Simulation summary

At the RPBE level, a (001) film of TiO<sub>2</sub> (about 9 Å thick, with S for the outermost O) shows an electron affinity χ of 5.1 eV.

According to DFT (PBEsol), the wolframite NiWO<sub>4</sub> (001) surface (4.9 Å film) (remark: not the ground state) has an electron affinity χ of 6.3 eV.

At the RPBE level, the (10-10) surface of NaBaBi [P-62m] (22.3 Å film) shows an electron affinity χ of 2.2 eV.

According to DFT (PBE), the (10-10) surface of K3BrI2 [P-3m1] (8.6 Å film) has an electron affinity χ of 1.6 eV.

At the DFT (PBE) level, the (010) surface of Ge2N2O [Cmc21] (11.7 Å film) shows an electron affinity χ of 5.0 eV.

At the DFT-LDA level, the LiAlPI (11-20) surface [R3m] (6.3 Å film) (remark: doubtful: the cells may differ in a second way, such as a distortion that only some of them made, so their differences needn't come from the stated change) shows an electron affinity χ of 3.7 eV.

According to r2SCAN meta-GGA, the Lu<sub>2</sub>Si<sub>2</sub>O<sub>7</sub> (110) surface [C2/m] (5.3 Å film) has an electron affinity χ of 2.6 eV.

According to DFT (PBE), the (001) surface of rock-salt KCl [Fm-3m] (15.6 Å film) has an electron affinity χ of 1.2 eV. Measurements on KCl (Fm-3m) find an electron affinity of 0.4 eV.

According to DFT (PBE), the monoclinic HfO<sub>2</sub> (010) surface [P2<sub>1</sub>/c] (7.7 Å film) has an electron affinity χ of 1.8 eV. In experiments on HfO2 (phase not stated), the electron affinity is 2.5 eV.

At the HSE06 hybrid DFT level, a sheet of Pt3TeS2Se3 shows an electron affinity χ of 4.1 eV.

At the DFT (PBEsol) level, the ordered Mg<sub>0.8</sub>Zn<sub>0.2</sub>O (100) surface [C2/m] (17.2 Å film) shows an electron affinity χ of 4.0 eV.

According to DFT (PBE), the (010) surface of ZnBi [Pbca] (4.1 Å film) has an electron affinity χ of 3.5 eV.

According to DFT (PBE), the InGaNAs (11-20) surface [R3m] (5.7 Å film) has an electron affinity χ of 4.7 eV.

According to HSEsol, a sheet of Hf<sub>3</sub>TeSe<sub>2</sub>S<sub>3</sub> has an electron affinity χ of 4.9 eV.

According to DFT-LDA, the GeSi<sub>2</sub>N<sub>4</sub> (010) surface [P2<sub>1</sub>/m] (7.5 Å film) has an electron affinity χ of 5.2 eV.

At the PBE0@PBE level, a sheet of ordered InSe<sub>0.5</sub>S<sub>0.5</sub> [R3m] (2 layers) (remark: doubtful) shows an electron affinity χ of 4.0 eV.